| compound | case | functional | avg. bond length (stretching bonds) [Å] |
|---|---|---|---|
| Mo(110) with no preadsorbed species | band of the symmetric N-H stretch of NH2 bonded to two Mo (one mode per cell) at the reacting site before the step NH2* → NH* + H* (earlier: NH2 is adsorbed alone), 1.1 nm² cell | rev-vdW-DF2 | 1.026 |